r²SCAN+rVV10 run on platinum cluster (n = 3) on a bare WC(0001) substrate with an tungsten-terminated surface, lowest flat-lying form finished: shortest Pt-Pt bond length in the cluster = 2.83 angstrom, nearest-neighbour distance to surface W = 2.54 angstrom, overall charge state of the cluster from Bader charge analysis = -2.19 e, sum of the Hirshfeld spin moments of the cluster atoms = 0.0 μ_B, metal–support adhesion energy of the whole cluster, with the free cluster held in its adsorbed shape (positive if bound) = 16.05 eV
DFT (PBEsol) run on a 4-atom Pt cluster on bare tetragonal W2N(001), of the β-Mo2N type, lowest flat-lying form (remark: the surface is metastable, as it has a lower form) finished: shortest Pt-Pt bond length in the cluster = 2.59 angstrom, nearest-neighbour distance to surface N = 2.47 angstrom, overall charge state of the cluster from Bader charge analysis = -2.46 e, sum of the Hirshfeld spin moments of the cluster atoms = 0.0 μ_B, metal–support adhesion energy of the whole cluster, with the free cluster held in its adsorbed shape (positive if bound) = 18.51 eV